Simulation summary

orthorhombic PtRhMo2 [Pmmm, orthorhombic] by DFT-PBEsol → lowest optical phonon at the zone centre (negative if imaginary) 116.8 cm⁻¹, electron-phonon coupling constant λ 0.559, electrons' mean free path at 300 K 6.913 nm
monoclinic AgKH2 [C2/m, monoclinic] by DFT-r2SCAN → lowest optical phonon at the zone centre (negative if imaginary) 18.75 cm⁻¹
hexagonal CSi3 [P-6m2, hexagonal] by DFT-PBEsol → lowest optical phonon at the zone centre (negative if imaginary) 67.13 cm⁻¹
orthorhombic GaNi4Hf [Cmmm, orthorhombic] by DFT-HSE06 → lowest optical phonon at the zone centre (negative if imaginary) 32.98 cm⁻¹
trigonal GaIn3PAs3 [P3m1, trigonal] by DFT-r2SCAN → lowest optical phonon at the zone centre (negative if imaginary) 38.82 cm⁻¹
tetragonal GaAgSrGe2 [I-4m2, tetragonal] by DFT-r2SCAN → lowest optical phonon at the zone centre (negative if imaginary) -53.13 cm⁻¹
hexagonal PtSnS2Se2 [P-6m2, hexagonal] by DFT (LDA) → lowest optical phonon at the zone centre (negative if imaginary) 29.02 cm⁻¹
monoclinic Ga3Mg6Si2Ge [C2, monoclinic], -1.6% biaxial strain parallel to (001) by DFT-PBEsol → lowest optical phonon at the zone centre (negative if imaginary) 76.00 cm⁻¹
orthorhombic NiSi [Immm, orthorhombic] by DFT-r2SCAN → lowest optical phonon at the zone centre (negative if imaginary) -54.00 cm⁻¹
orthorhombic InCuSSe [I212121, orthorhombic], uniaxial [001] strain of -2.25%, laterally clamped by CHGNet 0.3.0 (machine-learned potential) → lowest optical phonon at the zone centre (negative if imaginary) 30.80 cm⁻¹
SrY2Al9 [R-3m] by DFT-PBEsol → lowest optical phonon at the zone centre (negative if imaginary) 100.9 cm⁻¹, resistivity from phonons at 300 K (in the basal plane) 27.71 μΩ cm, resistivity from phonons at 300 K (along c) 34.76 μΩ cm, electron-phonon coupling constant λ 0.316, electrons' mean free path at 300 K 7.698 nm
ScGaN2 [Cm], +2% uniaxial strain along [010] by DFT-HSE06 → lowest optical phonon at the zone centre (negative if imaginary) 137.7 cm⁻¹